Computed values

With PBEsol, we obtain for NbSi$_4$Ti (Amm2) (at the lattice parameters of TiVSi$_4$) an average DOS within approximately ±0.2 eV of the Fermi level of 0.370 states/eV per atom.
Calculations on HfTe$_2$ (P-3m1) with rSCAN yield an average DOS within approximately ±0.2 eV of the Fermi level of 0.232 states/eV per atom and a mean magnitude of the group velocity on the Fermi surface of 4.765 10⁵ m/s.
In experiments on Ge (Fd-3m), the Poisson's ratio is 0.28, the Knoop hardness is 750 kgf/mm² (25 g load, orientation-dependent), the longitudinal speed of sound is 5400 m/s, the transverse speed of sound is 3.2 km/s (cubic) and the Debye temperature is 360 K (approximate value). With GFN1-xTB (tight binding), we obtain for diamond-cubic Ge (Fd-3m) a ν (Hill average) of 0.296, an empirically predicted hardness H$_V$ of 4.948 GPa, an isotropic aggregate V$_P$ of 4.782 km/s, an isotropic aggregate V$_S$ of 2.574 km/s and an elastic Debye temperature θ$_D$ of 295.0 K.
Calculations on W2MoO9 (Cmmm) (+0.8% biaxial strain in the (001) plane) with PET-OMAD-S (machine-learned potential) yield a volume per atom of 15.2 Å³/atom.